We ran WC on the (10-10) surface plane of trigonal O8SiSrV2 (P-3) (4.6 Å thick film) and found that its computed band gap is 1.93 eV.